First-principles data

According to HSE06, Cl(O) in ScCuOS (R3̄m) (1-in-8 replacement) has a calculated widest gap near the Fermi level of 1.446 eV, a calculated gap between filled and empty levels of 1.446 eV, a net spin moment of the cell of 1 μB and a largest spin moment on one atom of 0.189 μB.
At the HSE06 level, Hf₂TiRu₄Al (Pmmm) shows a transverse speed of sound in a polycrystal of 3.248 km/s and an elastic Debye temperature of 433.8 K.
At the LDA level, a free-standing 2D crystal of CrS₂ (R3m) (1 ML) shows a hole mass (harmonic mean over directions) of 0.886 m_e.
According to HSE06, the NaBH₄ (1 1 0) surface (P4₂/nmc) (thickness t = 9.0 Å) has an electron affinity of 0.7 eV.